Calculations on a surface W atom (bonded to 10 W, and to N of the adsorbate; 0.1 Å above the adsorbate-free surface's top heavy atom; one of 3 alike) beside intact adsorbed benzotriazole on adsorbate-free W(110) (surface coverage 0.88 nm⁻²) with r2SCAN on r2SCAN+rVV10 geometries yield a Bader charge of W (ground state) of 0.25 e, a Bader charge of W (with the core hole, counting its charge) of -0.32 e and a range of the initial-state W 4f7/2 shifts over the like atoms (highest less lowest) of 0.08 eV.